First-principles data

Calculations on LaCu2SnGe [I4mm] with hybrid DFT (HSE06) yield a formation enthalpy of -0.57 eV/atom.